* ScCuOS (R-3m): BEEF-vdW conduction-band effective mass 1.41 m_0
* ZrSSe (Pmn2<sub>1</sub>): r2SCAN+D3(BJ) conduction-band effective mass 0.68 m_0
* Lu<sub>2</sub>SnTe (I-42d): OFR2 conduction-band effective mass 0.91 m_0
* WMoS<sub>2</sub>Se<sub>2</sub> (Pmc2<sub>1</sub>), atomically thin sheet, number of layers: 2: rev-vdW-DF2 conduction-band effective mass 0.65 m_0